| Formula | Case | Functional | Remark | Result |
|---|---|---|---|---|
| methylated amorphous SiO₂ as a model for SiOCH, with 2.8 Si–CH₃ nm⁻² and 1.4 OH nm⁻² | reaction O-H* + HfCl4 → O-HfCl3* + HCl at a full inhibitor layer of bis(dimethylamino)dimethylsilane (bound by SiMe2(NMe2)2 + H* → SiC4H12N* + C2H7N; 0.7 per nm²), 1.45 nm² cell, gas at 10 Pa | transition-state theory on r2SCAN+rVV10 | not checked against measurements; one patch of a glass that a learned potential made; the slab may have a lower form; with estimated vibrations | Arrhenius activation energy of the surface reaction starting from the adsorbed state at 250 °C 0.55 eV; log10(A / s⁻¹) for the reaction from the adsorbed state at 250 °C 12.6; log10(k/s⁻¹) from the adsorbed state at 250 °C 7.3; log10 of the reverse rate constant in s⁻¹ at 250 °C 9.6; EA (Arrhenius) for volatile product desorption at 250 °C 0.27 eV; log10 of the prefactor of desorption of the gaseous product in s⁻¹ at 250 °C 14.0 |
| bare Pt(111) surface | reaction BuSH → SBu* + H* (by S-H scission; BuSH = butanethiol), 1.07 nm² cell, gas at 10 Pa | transition-state theory on rev-vdW-DF2//r2SCAN+rVV10 | this method missed its lab check on sticking probabilities; its electronic state is in doubt | Arrhenius activation energy of the surface reaction starting from the adsorbed state at 250 °C 0.09 eV; log10(k/s⁻¹) from the adsorbed state at 250 °C 11.8; log10 of the reverse rate constant in s⁻¹ at 250 °C 6.2; log10 of the reaction probability at 250 °C 0.0 |
| bare Ru(0001) surface | reaction AlEt3 → AlEt2* + Et* (AlEt3 = triethylaluminium) at a full inhibitor layer of aniline (bound by aniline → C6H6N* + ½ H2; 1.9 per nm²), 1.57 nm² cell, gas at 10 Pa | transition-state theory on rev-vdW-DF2//r2SCAN+rVV10 | not checked against measurements; from a constrained structure, not a true saddle; with estimated vibrations | Arrhenius activation energy of the surface reaction starting from the adsorbed state at 250 °C 0.66 eV; log10(k/s⁻¹) from the adsorbed state at 250 °C 6.7; log10 of the reverse rate constant in s⁻¹ at 250 °C 1.1; log10 of the reaction probability at 250 °C 0.0 |
| amorphous Si3N4 with 4.3 NH2 and 4.3 NH per nm² | reaction [C5H7O2]* + Hf(NEtMe)4 → NEtMe* + [C5H7O2]Hf(NEtMe)3 (Hf(NEtMe)4 = tetrakis(ethylmethylamido)hafnium) at a full inhibitor layer of acetylacetone (enol) (bound by Hacac + NH2* → C5H7O2* + NH3; 3.4 per nm²), 1.16 nm² cell, gas at 10 Pa | transition-state theory on r2SCAN+rVV10 | not checked against measurements; from a constrained structure, not a true saddle; its edge-sharing tetrahedra may be unusually reactive; one patch of a glass that a learned potential made; other bonds change too; the slab has a lower form; with estimated vibrations | Arrhenius activation energy of the surface reaction starting from the adsorbed state at 250 °C 5.93 eV; log10(A / s⁻¹) for the reaction from the adsorbed state at 250 °C 13.1; log10(k/s⁻¹) from the adsorbed state at 250 °C -44.0; log10 of the reaction probability at 250 °C -57.6 |
| bare W(110) surface | reaction Mo(cht)(CO)3 → Mo(cht)(CO)3* (between the inhibitors; Mo(cht)(CO)3 = tricarbonyl(cycloheptatriene)molybdenum) at a full inhibitor layer of 3-hexyne (bound by hexyne → C6H9* + ½ H2; 3.4 per nm²), less one molecule per cell,, 1.48 nm² cell, gas at 10 Pa | transition-state theory on optB88-vdW//r2SCAN+rVV10 | not checked against measurements; from a constrained structure, not a true saddle; the top may be a constrained point on the way into the layer; with estimated vibrations | Arrhenius activation energy of the surface reaction starting from the adsorbed state at 250 °C 0.71 eV; log10(k/s⁻¹) from the adsorbed state at 250 °C 6.7; log10 of the reverse rate constant in s⁻¹ at 250 °C -12.6; log10 of the reaction probability at 250 °C -5.1 |
| a-Al₂O₃ (7.2 OH/nm²) | reaction Mo(CO)6 → Mo(CO)5* + CO at a full inhibitor layer of bis(dimethylamino)dimethylsilane (bound by SiMe2(NMe2)2 + H* → SiC4H12N* + C2H7N; 1.8 per nm²), less one molecule per cell,, 1.11 nm² cell, gas at 10 Pa | transition-state theory on rev-vdW-DF2//r2SCAN+rVV10 | not checked against measurements; an unconfirmed saddle; one patch of a glass that a learned potential made; the slab has a lower form; with estimated vibrations | Arrhenius activation energy of the surface reaction starting from the adsorbed state at 250 °C 1.11 eV; log10(k/s⁻¹) from the adsorbed state at 250 °C 1.4; log10 of the reverse rate constant in s⁻¹ at 250 °C 6.6; log10 of the reaction probability at 250 °C -10.0 |
| bare Mo(110) surface | reaction HfCl4 → HfCl3* + Cl* at a full inhibitor layer of (dimethylamino)trimethylsilane (bound by SiMe3(NMe2) → SiC5H14N* + ½ H2; 2.0 per nm²), less one molecule per cell,, 1.54 nm² cell, gas at 10 Pa | transition-state theory on rev-vdW-DF2//r2SCAN+rVV10 | not checked against measurements; with estimated vibrations | Arrhenius activation energy of the surface reaction starting from the adsorbed state at 250 °C 0.16 eV; log10(k/s⁻¹) from the adsorbed state at 250 °C 11.5; log10 of the reverse rate constant in s⁻¹ at 250 °C 11.8; log10 of the forward rate per site in s⁻¹ at 250 °C, ignoring the reverse reaction 4.1 |
| a-HfO₂ (6.7 OH/nm²) | reaction O-H* + Hf(NMe2)4 → O-Hf(NMe2)3* + HNMe2 (Hf(NMe2)4 = tetrakis(dimethylamido)hafnium) at a full inhibitor layer of trimethoxy(propyl)silane (bound by Si(nPr)(OMe)3 + H* → SiC5H13O2* + CH4O; 2.5 per nm²), 1.19 nm² cell, gas at 10 Pa | transition-state theory on ωB97M-V//r2SCAN+rVV10 | not checked against measurements; an unconfirmed saddle; one patch of a glass that a learned potential made; with estimated vibrations | Arrhenius activation energy of the surface reaction starting from the adsorbed state at 250 °C 2.33 eV; log10(k/s⁻¹) from the adsorbed state at 250 °C -12.6; log10 of the reverse rate constant in s⁻¹ at 250 °C 3.4; log10 of the reaction probability at 250 °C -25.2 |